Computed values

DFT-HSE06 gives an O–H defect pair (O_i–H_i) in zinc blende Si0.5Ge0.5 (ordered alloy, ground-state structure in each charge state) (remark: not checked against measurements) an Ω_rel for q = -1 with EF at the valence-band maximum of 11.6 Å3, a ΔV_rel (q = -1, EF = EC) of 14.4 Å3, a (dE_f/dε_∥)_min over orientations, (001) biaxial strain, tension positive, q = -1, EF = E_VBM of -81 meV/%, a max. slope of formation energy vs. (001) biaxial tensile strain across orientational variants of the defect, q = -1, EF = VBM of -75 meV/%, a rate of change of the formation energy with uniaxial-stress tensile strain along [110], q = -1, Fermi energy at the valence band edge, lowest value over orientations of -88 meV/% and a strain coefficient of the formation energy (tension positive) for uniaxial loading along [110] with free lateral relaxation, most positive over orientations, charge -1, Fermi level at EV of 10 meV/%.

DD-r2SCAN gives a substitutional Ge impurity in silicon (Si) (most stable geometry for each charge state) a relaxation volume ΔV_rel of the 0 charge state of 2.1 Å3, a strain derivative of the formation energy in charge state 0 under tensile biaxial strain in the (001) plane of -17 meV/% and a strain derivative of the defect formation energy under uniaxial tension along [110], charge state 0 of -8 meV/%.

RPBE predicts that Rh on Cu's site in θ-CuAl2 (I4/mcm) (remark: not checked against measurements) has a V_rel of 2.6 Å3, a dE_f/dε for biaxial strain in the (001) plane, tension positive of -16 meV/% and a slope of defect formation energy vs. axial tensile strain, uniaxial stress in the [100] direction of -5 meV/%.

DFT-r2SCAN predicts that off-center substitutional C at the Ta site in tantalum disilicide (TaSi2) (P6222, hexagonal) has a relaxation volume in a 243-site supercell of -0.6 Å3, a d_min(defect–Si) of 1.86 angstrom, a C defect-atom offset from the site center, Δr of 1.25 angstrom and a net atomic charge of the C defect atom from Bader analysis of -2.66 e.

DFT-PBEsol predicts that a Ge interstitial in bixbyite indium(III) oxide (Ia-3, cubic) (lowest-energy state along the hop path) (remark: a rival form or path lies close; not checked against measurements) has an Ω_rel for q = +2 with EF at the valence-band maximum of 17.3 Å3 and a ΔV_rel (q = +2, EF = EC) of 27.9 Å3.

DD-r2SCAN gives Bi on the Al site in corundum (aluminum oxide) (most stable geometry for each charge state) (remark: not checked against measurements) an Ω_rel for q = +1 with EF at the valence-band maximum of 14.2 Å3 and a ΔV_rel (q = +1, EF = EC) of 22.2 Å3.

DFT-r2SCAN gives interstitial Si in quartz (silica) (P3221, trigonal) (most stable geometry for each charge state) (remark: a doubtful state; depends on the cell's size; not checked against measurements) an Ω_rel for q = +1 with EF at the valence-band maximum of 41.4 Å3 and a ΔV_rel (q = +1, EF = EC) of 56.3 Å3.

DD-r2SCAN predicts that Cu on the Zn site in zinc blende ZnS (F-43m, cubic) (most stable geometry for each charge state) (remark: not checked against measurements) has an Ω_rel for q = -1 with EF at the valence-band maximum of -4.3 Å3, a ΔV_rel (q = -1, EF = EC) of -14.2 Å3, a dE_f/dε_∥ ((001) biaxial strain, tension positive, charge state -1, EF = E_VBM) of 17 meV/% and a strain derivative of the defect formation energy under uniaxial tension along [110], charge state -1, Fermi level at the VBM of 9 meV/%.

DD-r2SCAN predicts that a H interstitial in CuAu-I ordered In0.5Ga0.5As (ordered alloy, ground-state structure in each charge state) (remark: not checked against measurements) has an Ω_rel for q = +1 with EF at the valence-band maximum of 14.6 Å3, a ΔV_rel (q = +1, EF = EC) of 30.5 Å3, a dE_f/dε_∥ ((001) biaxial strain, tension positive, charge state +1, EF = E_VBM) of -109 meV/%, a formation energy change per unit tensile strain under uniaxial stress along [100] (tetragonal axes), lowest value over orientations, q = +1, EF at the valence band maximum of -74 meV/% and a max. dE_f/dε over orientations (uniaxial stress ∥ [100], tetragonal cell, tensile ε > 0, q = +1, EF = E_VBM) of -33 meV/%.

DFT-HSE06 predicts that a N interstitial in diamond (carbon) (most stable geometry for each charge state) has a relaxation volume ΔV_rel of the 0 charge state of 9.7 Å3, a minimum dE_f/dε over defect orientations for biaxial tensile strain in the (001) plane, charge state 0 of -694 meV/%, a biaxial strain coefficient of the defect formation energy ((001) plane, tensile positive), highest value over all orientations, charge state 0 of -112 meV/%, a strain derivative of the defect formation energy for uniaxial stress along [110] (tensile strain positive), charge state 0, minimum over defect orientations of -344 meV/% and a maximum ∂E_form/∂ε over orientations, uniaxial tension along [110] with lateral relaxation, charge state 0 of -45 meV/%.

DFT-HSE06 gives a vacancy–P defect pair (V_N–P_Si) in beta-silicon nitride (most stable geometry for each charge state) (remark: not checked against measurements) an Ω_rel for q = -3 with EF at the valence-band maximum of 8.9 Å3 and a ΔV_rel (q = -3, EF = EC) of 2.3 Å3.

DD-r2SCAN predicts that a vacancy–N defect pair (V_In–N_O) in IGZO (InGaZnO4) (P2/m, monoclinic) (chemically ordered cations, lowest-energy relaxed structure in each charge state) (remark: depends on the cell's size; not checked against measurements) has an Ω_rel for q = +2 with EF at the valence-band maximum of 13.4 Å3, a ΔV_rel (q = +2, EF = EC) of 20.7 Å3, a dE_f/dε_∥ ((001) biaxial strain, tension positive, charge state +2, EF = E_VBM) of 222 meV/% and a strain derivative of the defect formation energy under uniaxial tension along [100], charge state +2, Fermi level at the VBM of -14 meV/%.

r2SCAN (VASP) gives Al-site Y at the (111) ISF in aluminum nitride (AlN) (F-43m, cubic) (q = 0) a ΔV_rel at a site remote from the fault plane of 13.0 Å3.

DFT-r2SCAN gives Cr on the Hf site in monoclinic hafnia (most stable geometry for each charge state) (remark: not checked against measurements) a relaxation volume ΔV_rel of the 0 charge state of -3.7 Å3.

RPBE predicts that In on the Si site in fluorite-type nickel disilicide (remark: not checked against measurements) has a V_rel of 9.7 Å3, a dE_f/dε for biaxial strain in the (001) plane, tension positive of -49 meV/% and a slope of defect formation energy vs. axial tensile strain, uniaxial stress in the [100] direction of -14 meV/%.

DFT-r2SCAN gives O on the As site in aluminum arsenide (AlAs) (most stable geometry for each charge state) (remark: not checked against measurements) an Ω_rel for q = +1 with EF at the valence-band maximum of -19.5 Å3, a ΔV_rel (q = +1, EF = EC) of -22.7 Å3, a dE_f/dε_∥ ((001) biaxial strain, tension positive, charge state +1, EF = E_VBM) of 97 meV/%, a rate of change of the formation energy with uniaxial-stress tensile strain along [110], q = +1, Fermi energy at the valence band edge, lowest value over orientations of 5 meV/% and a strain coefficient of the formation energy (tension positive) for uniaxial loading along [110] with free lateral relaxation, most positive over orientations, charge +1, Fermi level at EV of 91 meV/%.

DFT-r2SCAN predicts that P on the Zn site in zinc oxide (ZnO) (most stable geometry for each charge state) (remark: not checked against measurements) has an Ω_rel for q = +3 with EF at the valence-band maximum of 11.7 Å3, a ΔV_rel (q = +3, EF = EC) of 16.6 Å3, a dE_f/dε_∥ ((001) biaxial strain, tension positive, charge state +3, EF = E_VBM) of -147 meV/% and a strain derivative of the defect formation energy under uniaxial tension along [100], charge state +3, Fermi level at the VBM of -39 meV/%.

HSEsol predicts that Re on Ga's site in wurtzite GaN (P63mc) (in its lowest form at each charge) (remark: not checked against measurements) has an Ω_rel for q = +1 with EF at the valence-band maximum of 4.0 Å3, a ΔV_rel (q = +1, EF = EC) of 9.9 Å3, a dE_f/dε_∥ ((001) biaxial strain, tension positive, charge state +1, EF = E_VBM) of -150 meV/%, a rate of change of the formation energy with uniaxial-stress tensile strain along [100], q = +1, Fermi energy at the valence band edge, lowest value over orientations of -60 meV/% and a strain coefficient of the formation energy (tension positive) for uniaxial loading along [100] with free lateral relaxation, most positive over orientations, charge +1, Fermi level at EV of -45 meV/%.

DFT-r2SCAN predicts that a H–vacancy defect pair (H_i–V_Ga) in β-gallium(III) oxide (C2/m, monoclinic) (most stable geometry for each charge state) (remark: not checked against measurements) has an Ω_rel for q = -1 with EF at the valence-band maximum of -3.0 Å3 and a ΔV_rel (q = -1, EF = EC) of -10.3 Å3.

DFT-r2SCAN predicts that an O–B defect pair (O_i–B_C) in 4H-silicon carbide (most stable geometry for each charge state) (remark: not checked against measurements) has an Ω_rel for q = +2 with EF at the valence-band maximum of 12.1 Å3, a ΔV_rel (q = +2, EF = EC) of 12.8 Å3, a dE_f/dε_∥ ((001) biaxial strain, tension positive, charge state +2, EF = E_VBM) of -417 meV/%, a rate of change of the formation energy with uniaxial-stress tensile strain along [100], q = +2, Fermi energy at the valence band edge, lowest value over orientations of -198 meV/% and a strain coefficient of the formation energy (tension positive) for uniaxial loading along [100] with free lateral relaxation, most positive over orientations, charge +2, Fermi level at EV of -105 meV/%.

DFT-HSE06 predicts that a vacancy–Na defect pair (V_O–Na_Mg) in magnesium oxide (MgO) (most stable geometry for each charge state) (remark: not checked against measurements) has an Ω_rel for q = -1 with EF at the valence-band maximum of 7.7 Å3, a ΔV_rel (q = -1, EF = EC) of -2.7 Å3, a (dE_f/dε_∥)_min over orientations, (001) biaxial strain, tension positive, q = -1, EF = E_VBM of -135 meV/%, a max. slope of formation energy vs. (001) biaxial tensile strain across orientational variants of the defect, q = -1, EF = VBM of -96 meV/%, a rate of change of the formation energy with uniaxial-stress tensile strain along [110], q = -1, Fermi energy at the valence band edge, lowest value over orientations of -64 meV/% and a strain coefficient of the formation energy (tension positive) for uniaxial loading along [110] with free lateral relaxation, most positive over orientations, charge -1, Fermi level at EV of -46 meV/%.

DFT-r2SCAN gives Cu on Mo's site in MoSi2 (I4/mmm) a relaxation volume in a 225-site supercell of 0.2 Å3, a d_min(defect–Si) of 2.62 angstrom and a net atomic charge of the Cu defect atom from Bader analysis of 0.02 e.

DFT-r2SCAN gives interstitial O in Cu (Fm-3m) a relaxation volume in a 216-site supercell of 11.9 Å3, a d_min(defect–Cu) of 1.96 angstrom and a net atomic charge of the O defect atom from Bader analysis of -1.17 e.

DFT-r2SCAN predicts that a H–H defect pair (H_i–H_i) in boron nitride (BN) (F-43m, cubic) (most stable geometry for each charge state) (remark: the pair may not be bound; not checked against measurements) has an Ω_rel for q = +2 with EF at the valence-band maximum of 8.4 Å3, a ΔV_rel (q = +2, EF = EC) of 9.5 Å3, a (dE_f/dε_∥)_min over orientations, (001) biaxial strain, tension positive, q = +2, EF = E_VBM of -334 meV/%, a max. slope of formation energy vs. (001) biaxial tensile strain across orientational variants of the defect, q = +2, EF = VBM of -302 meV/%, a rate of change of the formation energy with uniaxial-stress tensile strain along [110], q = +2, Fermi energy at the valence band edge, lowest value over orientations of -236 meV/% and a strain coefficient of the formation energy (tension positive) for uniaxial loading along [110] with free lateral relaxation, most positive over orientations, charge +2, Fermi level at EV of -68 meV/%.